Simulation summary

Task: estimate the PET-OMAD-S (machine-learned potential) result for cubic Ti5Pt3 (Im-3m).
Answer: Hill-averaged shear modulus G_H 46.52 GPa, VRH Young's modulus 127.8 GPa, elastic tensor component C11 212.6 GPa, elastic tensor component C12 145.1 GPa, elastic tensor component C44 57.67 GPa and Poisson's ratio (Voigt–Reuss–Hill average) 0.373